compound; symmetry; case; theory; result
GeBi2Se4; R-3m, No. 166; two-dimensional (2D) nanosheet, 1 layer thick; LDA; enthalpy of formation -0.3 eV atom⁻¹
Sn2CaSe3; C2/m, No. 12; -; HSE06; "calculated minimum direct band gap 1.030 eV; direction-averaged hole mass mh (harmonic mean) 0.148 m₀"
VTiGe; I4/mmm, No. 139; (001)-oriented surface, t_film = 6.9 Å; v2-sregTM; calculated E_gap 0.0 eV
TiSrSb2; R-3m, No. 166; (11-20)-oriented surface, t_film = 6.2 Å; r²SCAN; work function Φ 3.5 eV
SiBi4Te7; P-3m1, No. 164; Sn_Bi defect (site 1 of 2), substituted fraction x = 1/16; HSE06; "calculated widest gap in the density of states around EF 0.607 eV; calculated HOMO-LUMO energy gap ΔEHL 0.000 eV"
Sc3NiZn2; P4/mmm; (110) surface, 4.6 Å film; HSE06; density of states within about 0.2 eV of the Fermi energy 0.799 states/eV per atom
NaPSe3; P-1, No. 2; V_Se^× defect (site 2 of 3), supercell of 30 atoms; PBEsol; "average outward breathing displacement of the defect's nearest neighbours -0.220 Å; displacement d_max of the most displaced host atom 0.382 Å"
Zn2Au2MgBa; P-3m1, No. 164; (10-10)-oriented surface, t_film = 7.8 Å; optB88-vdW; density of states within about 0.2 eV of the Fermi energy 0.431 states/eV per atom